Calculated properties

Task: estimate the r²SCAN result for an ordered alloy with Si substituting for 1 of 8 Ge atoms in Ge (Fd-3m) (neutral Ge7Si cell of symmetry P-43m, in tension along [111], other stresses relaxed).
Answer: transverse strain (along [1-10], at 15% tensile strain) -1.2 %, transverse strain (along [1-10], at 17.5% tensile strain) -1.3 %, transverse strain (along [1-10], at 20% tensile strain) -1.5 % and transverse strain (along [1-10], at 22.5% tensile strain) -1.4 %

Task: estimate the CCSD(T)//PBE0-D3(BJ) result for the gas-phase reaction CH3C(CH3)NCCH → CH3CNCCH + CH3 (remark: not checked against measurements).
Answer: reaction enthalpy at 298 K 389.1 kJ/mol

Task: estimate the r2SCAN with spin–orbit coupling result for Ga₂Nb₃ (P4/mbm) (r2SCAN structure).
Answer: product ρλ of resistivity and mean free path (constant mean free path, along a) 25.6 ×10⁻¹⁶ Ω m², product ρλ of resistivity and mean free path (constant mean free path, along c) 11.5 ×10⁻¹⁶ Ω m² and product ρλ of resistivity and mean free path (constant mean free path, from the conductivity's mean over directions) 18.1 ×10⁻¹⁶ Ω m²

Q: What does r²SCAN give for Ru (P63/mmc) (in shear on (0001) along [1-100], other stresses relaxed)?
A: The distance between the Ru-Ru neighbours that the load stretches most (at 14% shear strain) is 2.940 Å and the distance between the Ru-Ru neighbours that the load stretches most (at 17.5% shear strain) is 3.120 Å.